## orthorhombic LiAgAu₂ [F222]
GGA-PBE results
average volume per atom: 17.1 Å³ per atom

## monoclinic GeSn₃Si₂N₈ [Pm]
GGA-PBEsol results
average volume per atom: 13.7 Å³ per atom